ωB97M-V//ωB97X-D3(BJ) run on gaseous W(CO)3(NMe3), name: tricarbonyl(trimethylamine)tungsten (remark: not checked against measurements) finished: adiabatic ionization energy = 6.56 eV
CCSD(T)//ωB97X-D3(BJ) run on gaseous Nb(NH2)5, name: pentaamidoniobium (remark: not checked against measurements) finished: adiabatic ionization energy = 7.58 eV, adiabatic electron affinity = 0.67 eV, anion vertical detachment energy = 1.20 eV
ωB97M-V//ωB97X-D3(BJ) run on gaseous Cu(acac)(thf), name: (acetylacetonato)(tetrahydrofuran)copper (remark: not checked against measurements) finished: adiabatic ionization energy = 6.36 eV
CCSD(T)//ωB97X-D3(BJ) run on gaseous GeCl3(OSiH3), name: trichloro(siloxy)germane (remark: not checked against measurements; the ion is at best metastable) finished: adiabatic ionization energy = 10.60 eV
B2GP-PLYP-D3(BJ)//ωB97X-D3(BJ) run on gaseous BMe2(NiPr2), name: (diisopropylamino)dimethylborane (remark: not checked against measurements) finished: adiabatic ionization energy = 7.86 eV